Crystal	System	Theory	Remark	Result
a-Al3O3N	reaction Al-O + H2 → Al-H + H-O of one molecule with one Al-O bond, at one 1.74 Å bond picked for a low transition state, with the attacked Al bonded to 3 O and 1 N, and the leaving O to 3 Al at angles of 117° and 126° to the bond, with the molecule beside it, before it reacts	r2SCAN+rVV10	a learned potential made the glass	internuclear distance r between the attacked aluminum and the leaving oxygen 1.76 Å; distance of the molecule's attacking hydrogen atom from the attacked aluminum atom 2.41 Å; distance between the attacking H of the molecule and the transferred H 0.75 Å; distance between the leaving O and the transferred H 2.08 Å
amorphous MgAl2O4	reaction Al-O + HF → Al-F + H-O of one molecule with one Al-O bond, at one 1.84 Å bond picked for a low transition state, with the attacked Al bonded to 5 O, and the leaving O to 2 Al and 1 Mg at angles of 94° and 141° to the bond, in the product	r2SCAN+rVV10	a learned potential made the glass; other bonds change too; the attacked bond doesn't fully break	internuclear distance r between the attacked aluminum and the leaving oxygen 2.08 Å; separation between the Al under attack and the incoming molecule's F 1.78 Å; F(molecule)–H(transferred) distance 3.58 Å; distance between the leaving O and the transferred H 0.98 Å